Simulation summary

crystal & case & method & remark & relative change in interlayer spacing from the bulk value for cation layers 7 and 8 (layer 1 at the face with the higher vacuum level) [%] \\
\hline
t-ZrO2 (101) slab in vacuum (P42/nmc, 8 cation layers) & indexed with a = 3.6 Å, b = 3.6 Å, c = 5.2 Å, 4 × (O → 2 F) per 45 Å² surface cell on each side & r²SCAN+rVV10 & not checked against measurements; it may have no barrier to the lower form; only metastable & 4.8 \\